According to r2SCAN+U shifted to the HSE06 gap, Pb2NiTeO6 in Fm-3m has a direct optical absorption onset E_onset at 10 μm⁻¹ of 4.62 eV, an absorption coefficient at 589 nm from direct transitions of 0.00 per μm and an ideal PCE at 0.5 μm absorber thickness (direct transitions only) of 0.0 %.
At the r2SCAN+U shifted to the HSE06 gap level, CaMnF6 in Fm-3m shows a direct optical absorption onset E_onset at 10 μm⁻¹ of 6.41 eV, an absorption coefficient at 589 nm from direct transitions of 0.00 per μm and an ideal PCE at 0.5 μm absorber thickness (direct transitions only) of 0.0 %.
According to r2SCAN+rVV10 shifted to the HSE06 gap, Cs2AgICl6 in I4/mmm has a direct optical absorption onset E_onset at 10 μm⁻¹ of 0.65 eV and an ideal PCE at 0.5 μm absorber thickness (direct transitions only) of 13.5 %.
According to r2SCAN shifted to the HSE06 gap, GaPaF6 in Fm-3m has a direct optical absorption onset E_onset at 10 μm⁻¹ of 5.28 eV, an absorption coefficient at 589 nm from direct transitions of 0.00 per μm and an ideal PCE at 0.5 μm absorber thickness (direct transitions only) of 0.0 %.
According to r2SCAN shifted to the HSE06 gap, Ba2SrUO6 in Fm-3m has a direct optical absorption onset E_onset at 10 μm⁻¹ of 5.58 eV, an absorption coefficient at 589 nm from direct transitions of 0.00 per μm and an ideal PCE at 0.5 μm absorber thickness (direct transitions only) of 0.0 %.
At the r2SCAN shifted to the HSE06 gap level, Cs4CaU3O12 in Im-3m shows a direct optical absorption onset E_onset at 10 μm⁻¹ of 4.07 eV, an absorption coefficient at 589 nm from direct transitions of 0.00 per μm and an ideal PCE at 0.5 μm absorber thickness (direct transitions only) of 0.3 %.
At the r2SCAN shifted to the HSE06 gap level, cubic zinc dioxide shows a direct optical absorption onset E_onset at 10 μm⁻¹ of 4.87 eV, an absorption coefficient at 589 nm from direct transitions of 0.00 per μm and an ideal PCE at 0.5 μm absorber thickness (direct transitions only) of 0.0 %.
According to r2SCAN shifted to the HSE06 gap, Fr2TlInF6 in Fm-3m has a direct optical absorption onset E_onset at 10 μm⁻¹ of 5.93 eV, an absorption coefficient at 589 nm from direct transitions of 0.00 per μm and an ideal PCE at 0.5 μm absorber thickness (direct transitions only) of 0.0 %.
At the r2SCAN shifted to the HSE06 gap level, Gd3Sb5O12 in I-43m shows a direct optical absorption onset E_onset at 10 μm⁻¹ of 4.28 eV, an absorption coefficient at 589 nm from direct transitions of 0.00 per μm and an ideal PCE at 0.5 μm absorber thickness (direct transitions only) of 0.0 %.
According to r2SCAN shifted to the HSE06 gap, Ba2AlPaO6 in Fm-3m has a direct optical absorption onset E_onset at 10 μm⁻¹ of 5.86 eV, an absorption coefficient at 589 nm from direct transitions of 0.00 per μm and an ideal PCE at 0.5 μm absorber thickness (direct transitions only) of 0.0 %.
At the r2SCAN shifted to the HSE06 gap level, Sr2TcO3N in Cmcm shows a direct optical absorption onset E_onset at 10 μm⁻¹ of 1.26 eV and an ideal PCE at 0.5 μm absorber thickness (direct transitions only) of 28.0 %.
At the r2SCAN shifted to the HSE06 gap level, ordered CsHg0.5Zn0.5F3 in Fm-3m shows a direct optical absorption onset E_onset at 10 μm⁻¹ of 5.53 eV, an absorption coefficient at 589 nm from direct transitions of 0.00 per μm and an ideal PCE at 0.5 μm absorber thickness (direct transitions only) of 0.0 %.